Task: estimate the DFT (r2SCAN) result for BaCa2RhIn in P4/mmm.
Answer: electric field gradient Vzz at Ba 2.18 ×10²¹ V/m², quadrupole asymmetry parameter for barium 0.00, unsigned quadrupole coupling constant (QCC) of Ba 12.4 MHz, highest NQR transition frequency for Ba 6.22 MHz, electric field gradient Vzz at Ca -5.23 ×10²¹ V/m² and quadrupole asymmetry parameter for calcium 0.11